r2SCAN run on NiOsO4 (space group P2/c) finished: total magnetic moment per atom = 0.00 μB/atom
PBE run on Sr2SiSe4 (space group P21) finished: total magnetic moment per atom = 0.00 μB/atom
r2SCAN run on MnFeCu2P2 (space group P4222) finished: total magnetic moment per atom = 0.00 μB/atom
r²SCAN+rVV10 run on rhombohedral BiMnSe2Br (space group #166) finished: total magnetic moment per atom = 0.00 μB/atom
HSEsol run on chalcopyrite CuBS2 finished: total magnetic moment per atom = 0.00 μB/atom
PBE run on W2IrB6 (space group Cmcm) finished: total magnetic moment per atom = 0.00 μB/atom
HSE06 run on orthorhombic Cs2BaF4 (space group #61) finished: total magnetic moment per atom = 0.00 μB/atom
r2SCAN run on cubic RbKCl2 (space group #225) finished: total magnetic moment per atom = 0.00 μB/atom
r²SCAN+U+rVV10 run on triclinic LiNiO2 (space group #2) (remark: the magnetic order is undecided) finished: total magnetic moment per atom = 0.25 μB/atom
r²SCAN+U run on monoclinic Cr2Nb4O13 (space group #12) finished: total magnetic moment per atom = 0.00 μB/atom
r²SCAN+rVV10 run on triclinic NiRuTaTe2 (space group #2) finished: total magnetic moment per atom = 0.00 μB/atom
PBE run on cubic In6AlIrSiO8 (space group #216) finished: total magnetic moment per atom = 0.00 μB/atom